DFT results

According to PBE0@PBE, 10H-silicon carbide (space group P3m1) (uniaxial strain ∥ [1-100]: +1%) has a calculated band gap of 3.51 eV. In experiments on unstrained SiC (α, P63mc), the band gap is 3.02 eV (indirect).
According to MACE-MPA-0 (machine-learned potential), CaZnO2 (space group I41/amd) has a bulk modulus B_0 of 122 GPa.